{"compound": "4H-SiC", "space_group": "P63mc", "system": "Sn_C, 4H, hexagonal carbon site, +1 charge state with 1 unpaired electron, electron-phonon scattering neglected, isotropic average", "method": "HSE06 (partly with r2SCAN force constants) + T-matrix and Boltzmann transport", "remark": "the same calculation in r2SCAN missed its lab check on dopants that give free carriers; the defect's scattering is probably a little low; leaves out scattering by the defect's spin or reorientation; rough, as its electronic state depends on the k-points", "κ_ph (T = 300 K, n_def = 1 × 10¹⁷ cm⁻³) [W/m·K]": 464, "k_L (300 K, defect conc. 1e18 cm⁻³) [W/m·K]": 419, "κ_L at 300 K with 1 × 10¹⁹ defects/cm³ [W/m·K]": 289, "κ_ph (T = 300 K, N_def = 1 × 10²⁰ cm⁻³) [W/m·K]": 120}